Simulation summary

In_Si close to the interface of the a-SiO2/a-InGaZnO4 heterostructure, model no. 2, z = 0.3 Å into a-SiO2 (z = 0 at interface 1), bonding neighbors: 4 O | HISS (remark: one site in one model; includes a wider rearrangement of the stack; involves a charge at which the stack's own anions bond to each other; not converged with the cell's size; the same calculation in HSE06 missed its lab check) | trap energy E_T − E_V for the +1/0 transition, with respect to the a-InGaZnO4 valence band: 0.96 eV